When CH₂CH* → C₂H₂* + H* on the Mo/Si-terminated (110) surface of tetragonal MoSi₂ is calculated with harmonic transition-state theory on RPBE//rev-vdW-DF2, the log10 of the forward rate constant in s⁻¹ at 200 °C is 9.6, the log10 of the forward rate constant in s⁻¹ at 300 °C is 10.2, the log10 of the forward rate constant in s⁻¹ at 400 °C is 10.6 and the log₁₀(k_−1/s⁻¹), reverse step, per site with θ = 1 for each reacting adsorbate, T = 300 °C is 6.6.
We ran LDA on P42/nmc HfO₂ with 25 cation% Zr layered plane by plane into adjacent cation planes normal to the polar phase's b-axis (fully relaxed Hf₂₄Zr₈O₆₄ supercell) (remark: the same calculation in r2SCAN+rVV10 missed its lab check; functionals disagree widely) and found that its ⟨ε^S⟩, static relative permittivity is 51.0, its minimum principal value of the static relative permittivity tensor at fixed strain is 18.7, its middle principal static relative permittivity at fixed strain is 65.7 and its highest principal static relative permittivity at constant strain is 68.4.
We ran r²SCAN-D4//ωB97X-D3(BJ) on the removal of one iodine atom from an isolated CHClI₂ molecule to leave CHClI (remark: not checked against measurements) and found that its D_0 is 1.69 eV.
When gaseous SiF(NCO)⁺ (doublet, cation of: fluoro(isocyanato)silicon) is calculated with ωB97X-D3(BJ), the Si–F distance is 1.549 angstrom, the Si–N distance is 1.623 angstrom and the bond angle ∠(F–Si–N) is 118 deg.